First-principles data

tetragonal Al₉NiRu₂Nb₄ (space group P4mm) | r2SCAN | compression modulus: 157 GPa
monoclinic C₁₆H₁₂S₂ (space group P2₁) | HSE06+D3 | calculated lowest direct bandgap: 3.558 eV